Simulation summary

ωB97M-V//ωB97X-D3(BJ) predicts that the gas-phase ion-pair formation e⁻ + Mn(SiH3)(CO)5 → Mn(CO)5⁺ + SiH3⁻ + e⁻ (remark: not checked against measurements; far from the other functionals; the double hybrid and the other functionals disagree) has a reaction threshold energy from thermochemistry at 0 K of 8.33 eV.

PBE0-D3(BJ)//ωB97X-D3(BJ) predicts that the gas-phase ion-pair formation e⁻ + Sn(Me-amd)2 → Sn(Me-amd)⁺ + Me-amd⁻ + e⁻ (Me-amd: N,N'-dimethylacetamidinato) (remark: not checked against measurements) has a reaction threshold energy from thermochemistry at 0 K of 7.08 eV.